Formula, Space group, Theory, Density of states N(E) averaged over approximately E_F ± 0.4 eV [states/eV per atom], Near-E_F spin polarization [%], Maximum site-projected spin moment [μ_B]
GdCo9Si2, I41/amd, r2SCAN, 0.985, -54.66, 6.653